GGA-PBEsol gives Re on Al's site paired with one Al vacancy in Re2Al (I4/mmm) (remark: the same calculation in r2SCAN missed its lab check on diffusion in compounds) an effective formation energy at 300 °C and exact stoichiometry of 4.13 eV.

one-shot HSE06 on r2SCAN+rVV10 orbitals and geometries gives a free-standing (001) film of 8 cation layers cut from polar orthorhombic (Pca21) HfO2 (polar axis c, with 2 H2O taken up on each face per 26 Å² cell, faces named by its polarization as cut) (remark: not checked against measurements; the film left that phase as it relaxed, and what it became depends on the search) a surface excess energy per unit area relative to the parent crystal and gaseous H2O at 0 K, averaged over both sides of -0.175 J/m^2 and an energy with respect to the bulk monoclinic (P21/c) phase and isolated H2O at 0 K of 36.1 meV per cation.

transition-state theory on rev-vdW-DF2//r2SCAN+rVV10 gives aniline adsorbed on F-covered TiN(111) with all sites of the next N plane occupied by F (supercell area of 0.93 nm²) (remark: not checked against measurements) a log10 k_des (k_des in s⁻¹) for desorption of the intact molecule at 150 °C of 12.6.

GGA-PBEsol gives an SnS-type monolayer of GeSe (at -2% strain along the armchair axis with the other axis held, relaxed from a polar start) (remark: not checked against measurements) a lattice constant along the armchair direction of 3.989 angstrom, a zigzag lattice constant of 3.943 angstrom, a vertical centre-to-centre distance between the highest and lowest atoms of 2.67 angstrom, a ferroelectric displacement of the metal atoms in the armchair direction of 0.189 angstrom, a 2D in-plane polarization P_in of 236 pC/m and an effective charge per metal atom averaged over the polar displacement of 6.1 e.

r2SCAN+rVV10 predicts that the removal of one surface atom as H2O(g) on hydroxylated (101) surface of α-cristobalite SiO2, initially with 4.9 single silanol groups nm⁻², after adsorbing 0.6 HF nm⁻² (cell area 1.63 nm²) (remark: not checked against measurements; an upper bound) has a removal energy at the easiest site found, with any ligands taken from the surface of 0.69 eV.

rev-vdW-DF2 predicts that Mo(110) with adsorbed cyclo-CH2CH2CH2CHCH (remark: this method missed its lab check on binding energies) has a free energy of adsorption with harmonic vibrational contributions at 200 °C and 10 Pa of -0.54 eV, a free energy of adsorption with harmonic vibrational contributions at 300 °C and 10 Pa of -0.27 eV and a free energy of adsorption with harmonic vibrational contributions at 400 °C and 10 Pa of 0.01 eV.

RPBE//r2SCAN+rVV10 predicts that the removal of one surface atom as NH3(g) on AlN(10-10), with one NH2 on each top Al and one H on each top N, after adsorbing 8.6 HF per nm² (cell area 0.93 nm²) (remark: not checked against measurements; a rebuilt layer, which a real surface needn't reach; an upper bound) has a removal energy at the easiest site found, with any ligands taken from the surface of 0.57 eV.

HSE06+D3(BJ)//r2SCAN+rVV10 gives a 6-atom Pt cluster on monolayer MoS2 (unreacted with the surface) (remark: the same calculation in r2SCAN+rVV10 missed its lab check; the program warned about an electronic state) an energy of the heaped or upright form less the flat-lying form of -0.93 eV.

ωB97M-V//ωB97X-D3(BJ) (ωB97X-V for some structures) gives the gas-phase reaction Ru(cymene) + Si(NH2)4 → RuH(NHSi(NH2)3)(cymene) (second reactant: a molecular model of an amino group; surface modeled: silicon nitride; cymene: p-cymene) (remark: another of the model's groups binds in the highest saddle, which may lie too low) a singlet-path transmission coefficient κ (Eckart tunneling, highest TS, 100 °C) of 1, a singlet-path transmission coefficient κ (Eckart tunneling, highest TS, 200 °C) of 1, a singlet-path transmission coefficient κ (Eckart tunneling, highest TS, 300 °C) of 1 and a singlet-path transmission coefficient κ (Eckart tunneling, highest TS, 400 °C) of 1.

HSE06 gives the point defect Mn(B) in BN (No. 216) (lowest-energy configuration for each charge state) (remark: the spin is unsure; not checked against measurements) a (1+/0) thermodynamic transition level above the valence band edge of 1.78 eV, a pressure coefficient of the (+1/0) transition level relative to the valence band maximum of 12 meV/GPa and a pressure coefficient of the energy separation from the (+1/0) level up to the CBM of -9 meV/GPa.

LC-ωPBE-D3(BJ)/SMD//B3LYP-D4 gives hydrolytic cleavage of the silicon–oxygen bond of the SiO2 model compound Si(OSiH3)3-OH facilitated by aqueous H3PO4 (3 additional explicit water molecules, 1 M etchant, associative mechanism) (remark: this method missed its lab check) a maximum Gibbs energy rise from the reactants or any minimum to a later transition state at 25 °C of 73.6 kJ mol⁻¹ and a log10 of the Eyring rate constant per bond (s⁻¹) at 25 °C and 1 M etchant of -0.1.

r²SCAN predicts that an O atom (bonded to 2 In and 1 Ga at 1.80 to 2.19 Å) in amorphous InGaZnO4 (cooled at 270 K/ps) (defect-free, quenched sample 5) (remark: such values missed their lab check; a learned potential made the glass) has an oxygen-17 quadrupolar coupling C_Q of 4.10 MHz and an asymmetry parameter of the nuclear quadrupole interaction of 0.26.